1T-GeI2 bilayer in the AA (AbC AbC) configuration, site letters run upward through the stack, cations lowercase and anions uppercase by optB86b-vdW (remark: not checked against measurements) => interlayer shear mode frequency in the rigid-layer approximation 12.9 cm^-1, interlayer breathing mode of rigid layers 24.5 cm^-1
bilayer GaSe-type In2SSe, AbbA CbbC stacking, top layer flipped relative to the bottom one so that Se faces Se, top layer Se-In-In-S from the bottom, site letters run upward through the stack, cations lowercase and anions uppercase by optB86b-vdW (remark: not checked against measurements) => interlayer shear mode frequency in the rigid-layer approximation 13.9 cm^-1, interlayer breathing mode of rigid layers 23.6 cm^-1